DFT results

| compound | symmetry | system | theory | remark | result |
|---|---|---|---|---|---|
| InGa2Al3P6 | P-4m2 | - | LAK | - | reciprocal of the direction-averaged inverse hole effective mass 0.346 m_0 |
| cubic Cu₃PTe₄ | P-43m | - | GGA-PBEsol | without LO-TO splitting | ω_max(Γ) 258 1/cm |
| CoRhIn2O8 | P-1 | - | MACE-MPA-0 (machine-learned potential) | - | transverse wave speed c_T in a polycrystalline solid 2.962 km/s; elastic Debye temperature θ_D 434.3 K |
| LaAl2Si2 | P-3m1 | - | HSE06 hybrid DFT | - | lowest Γ-point phonon frequency excluding acoustic modes (imaginary reported as negative) 136.5 1/cm |
| rhombohedral SnCu₂Ca | R-3m | on the lattice of CaPd2Sn | GGA-PBEsol | doubtful | average Fermi velocity 7.574 10⁵ m/s |
| tetragonal Ga₂NiFe₅ | I4/mmm | -3% biaxial strain in the (100) plane | GGA-PBEsol | without LO-TO splitting | ω_max(Γ) 353 1/cm |
| tetragonal CdCaF₄ | P4/mmm | - | HSE06 hybrid DFT | - | theoretical electronic band gap 6.26 eV |
| rhombohedral Ag₅Pt₃ | R-3m | - | HSE06 hybrid DFT | doubtful | density of states N(E) averaged over approximately E_F ± 0.2 eV 0.279 states/eV per atom |
| CsKAg2ZrS4 | P2 | +2.4% biaxial strain in the (010) plane | GGA-PBEsol | - | mean atomic volume 27.9 Å³ per atom |
| orthorhombic Mo₃Nb₆ZrHf₂ | Cmmm | - | rev-vdW-DF2 | - | density of states N(E) averaged over approximately E_F ± 0.4 eV 1.158 states/eV per atom |
| orthorhombic In₂Zn | Cmmm | - | rev-vdW-DF2 | doubtful: it includes the strain energy of another functional's geometry | formation energy from the elements 0.11 eV/atom |
| orthorhombic TiWTa₂C₄ | Amm2 | - | GGA-PBEsol | - | room-temperature resistivity 91.5 μΩ·cm |
| tetragonal Al₃Co₈C | P422 | - | GGA-PBEsol | - | bulk modulus B_0 159 GPa |
| orthorhombic MoV₃Si₂ | Fmm2 | on the lattice of Ta3MoSi2 | r2SCAN+SOC | - | theoretical electronic band gap 0.00 eV |
| tetragonal Al₂Fe₃Ti | P4/mmm | - | HSE06 hybrid DFT | doubtful | formation energy from the elements -0.02 eV/atom |
| TaCr2N | Cmmm | - | HSE06 hybrid DFT | - | mean atomic volume 11.4 Å³ per atom |